Simulation summary

a mean-field microkinetic model on rev-vdW-DF2 (worse than guessing on published processes) run on Rh(CH₂CHCH₂)(CO)₂/SiH₃CH₃ thermal ALD process for RhSi on Si-terminated RhSi(011) (MnP type, b < a < c setting), doses: 10 Pa for 2 s then 100 Pa for 10 s, with 5 s purges (remark: this model missed its lab check; growth from the precursor alone may be false; the model has no sink for the precursor's carbon, so any that stays limits growth; self-limited growth) finished: net Rh atom uptake per ALD cycle at 300 °C = 11 atoms/nm², net Si atom uptake per ALD cycle at 300 °C = 15 atoms/nm²